## amorphous InGaZnO$_4$ cooled from the melt at 270 K/ps, Zn atom (bonded to 4 O at 1.92 to 2.02 Å) (the higher in coupling of 2 such), quenched, defect-free, sample ID 1
LAK on r²SCAN geometries results
remark: such values missed their lab check; a learned potential made the glass
⁶⁷Zn quadrupolar coupling constant C_Q: 21.7 MHz

## Σ3 (111)[1-10] symmetric tilt grain boundary in diamond-cubic Si
RPA results
remark: not checked against measurements; a coarse k-mesh
grain boundary energy: 0.028 J/m²

## hydroxyl-covered monoclinic HfO$_2$($\bar{1}$11) with OH densities of 2.3 nm⁻² (terminal) and 2.3 nm⁻² (bridging), surface Hf atom (bonded to 6 O, and to F of the adsorbate; 1.8 Å below the adsorbate-free surface's top heavy atom) beside intact adsorbed XeF2, at a coverage of 0.76/nm²
r²SCAN ΔSCF on r²SCAN+rVV10 geometries results
remark: its lab check passed, but had no case like this; its calibration, in a metal, may not carry over; at best metastable, as a reacted form is lower; less sure for a transition metal in a compound
Hf 4f7/2 BE (vs. E$_{vac}$ of the adsorbate-free surface, one-point calibration to experiment): 21.56 eV

## pristine iridium (111) substrate, O atom (bonded to Mo, and to Ir of the surface) of intact adsorbed MoOCl4, at a coverage of 0.98/nm²
r²SCAN on r²SCAN+rVV10 geometries results
remark: partly dissociated, with a bond stretched by over 18%; at best metastable, as a reacted form is lower
ground-state q$_{Bader}$(O): -0.79 e
Bader charge of O with the core hole (hole charge included): -0.61 e
Bader electron gain ΔN of the adsorbate in response to core ionization (overestimates the transferred charge): 0.90

## zinc-blende silicon carbide, gallium-on-silicon substitution, under the most favourable growth conditions for the dopant, Δμ_Ga = 0 eV and Δμ_Si = -0.59 eV relative to the elemental phases
r²SCAN with HSE06 band edges results
remark: not checked against measurements
defect formation energy ΔH$_D$,q (q = -1, E$_F$ = E$_V$): 2.85 eV
ΔH$_f$ (E$_F$ = E$_{VBM}$ + E$_g$/2): 1.73 eV

## anatase (titanium dioxide), copper-on-titanium substitution, charge -2, spin 1/2, about C2v symmetry, nucleus: Ti with 6 O at 1.83 to 2.02 Å, 2.99 Å from the atom with the most spin, mean of 4 alike
HSE06 results
remark: hardly checked against measurements for such a metal
isotropic HFCC of titanium-47: 0.36 MHz
dipolar hyperfine constant T for ⁴⁷Ti (A∥ = a$_{iso}$ + 2T): -0.14 MHz

## alpha-alumina, hafnium-on-aluminum substitution, M$_{tot}$ = 0 μ_B at q = +1, M$_{tot}$ = 1 μ_B at q = 0
r²SCAN results
remark: from an extrapolated curve; such barriers missed their lab check, and real ones can be far lower
classical barrier for electron capture at charge state +1 (configuration-coordinate diagram): 0.00 eV

## antipolar orthorhombic (Pbca) Hf0.5Zr0.5O2 with V on 6.25% of the cation sites and N on 3.12% of the anion sites, stress-free, one quasi-random Hf15Zr15V2O62N2 cell
r²SCAN+rVV10 results
V per cation: 32.95 Å3

## an isolated pair of neutral B and Xe atoms, lowest electronic state found, spin-unrestricted
scalar-relativistic r²SCAN results
difference between the numbers of majority- and minority-spin electrons at 0.15 Å: 3
difference between the numbers of majority- and minority-spin electrons at 0.2 Å: 1
difference between the numbers of majority- and minority-spin electrons at 0.25 Å: 1
difference between the numbers of majority- and minority-spin electrons at 0.3 Å: 1
difference between the numbers of majority- and minority-spin electrons at 0.35 Å: 3
difference between the numbers of majority- and minority-spin electrons at 0.4 Å: 3

## step in which adsorbed Rh(CH$_2$CHCH$_2$)$_2$ and adsorbed H react to give adsorbed Rh(CH$_2$CHCH$_2$) and adsorbed CH$_3$CHCH$_2$ on Rh(211)
harmonic transition-state theory on rev-vdW-DF2 results
remark: this method missed its lab check on barriers; the saddle is only one stage's, and another may be higher; DFT didn't follow the whole path; an earlier saddle may be higher
log₁₀(k$_1$/s⁻¹), forward step, per site with θ = 1 for each adsorbed reactant, T = 200 °C: 4.6
log₁₀(k$_1$/s⁻¹), forward step, per site with θ = 1 for each adsorbed reactant, T = 300 °C: 6.2
log₁₀(k$_1$/s⁻¹), forward step, per site with θ = 1 for each adsorbed reactant, T = 400 °C: 7.2
log10 of the reverse rate constant in s⁻¹ at 300 °C, per site at unit coverages: 5.6

## Ir substituting for Ta in amorphous Ta$_{39}$Al$_{14}$N$_{47}$, site-averaged
r²SCAN results
remark: not checked against measurements; a learned potential made the glass
substitutional defect formation energy (bulk Ir and bulk Ta reservoirs): 2.21 eV

## the first transition state in the aqueous cleavage of the Si-N bond of Si(NH2)3-NH2 (a cluster model of silicon nitride) by H2F3⁻, 3 further explicit waters, etchant at 1 mol/L, associative path; at this point: Si-F forms
ωB97M-V/SMD//B3LYP-D4 results
Si-N WBO (bond to leaving group): 0.52
q$_{IAO}$(central Si): 1.76 e
IAO partial charge of the leaving nitrogen atom: -0.79 e
WBI(Si–F, forming): 0.15

## SiCl2 adsorbed on Si-terminated ZrSi2(021) (axes c < a < b)
detailed balance with unit sticking on RPBE//rev-vdW-DF2 results
remark: the same calculation in rev-vdW-DF2 missed its lab check on binding energies
base-10 logarithm of the desorption rate constant in s⁻¹ at 200 °C: -0.1
base-10 logarithm of the desorption rate constant in s⁻¹ at 300 °C: 2.8
base-10 logarithm of the desorption rate constant in s⁻¹ at 400 °C: 4.8

## F at the asymmetric 61.9° grain boundary (1 -5 5)/(-7 -1 1) (Σ17) in fluorite CoSi2, lowest-energy configuration found, 3.96 solute atoms/nm²
LAK + Landauer transport results
remark: the same calculation in r2SCAN missed its lab check on pure metals' clean boundaries; the solute changed the boundary's structure; a lower structure may exist; may not be converged
ΔRA relative to the clean boundary: 0.54 fΩ m²
resistance-area product: 3.63 fΩ m²
1 − T̄ for electrons incident from the (1 $\bar{5}$ 5) grain (T̄ = mean transmission probability): 74.3 %
1 − T̄ for electrons incident from the ($\bar{7}$ $\bar{1}$ 1) grain (T̄ = mean transmission probability): 74.0 %
areal Landauer conductance: 0.2042 ×10¹⁵ S/m²

## F/NH-terminated amorphous Si$_3$N$_4$ (4.3 F nm⁻², 4.3 NH nm⁻²), reaction MoCl5 → MoCl4* + Cl* (opening one of the surface's Si-N bonds), cell footprint 1.16 nm², gas pressure set to 10 Pa
transition-state theory on optB88-vdW//r²SCAN+rVV10 results
remark: r2SCAN+rVV10 missed its lab check on sticking probabilities; its edge-sharing tetrahedra may be unusually reactive; one patch of a glass that a learned potential made; the slab has a lower form; with estimated vibrations
log10[k(250 °C)/s⁻¹] for the adsorbed precursor state reacting: 9.1

## N_O in the W(110)/a-HfO$_2$/W(110) stack, 1.1 Å from the outermost electrode layer at interface 1, site with 1 Hf + 3 W nearest neighbours, areal density 8.8×10¹³ cm⁻²
HSE06 results
remark: one site in one model
Bader charge transfer from defect to electrode, in electrons gained by the electrode: -0.28
Q$_{Bader}$(N): -1.65 e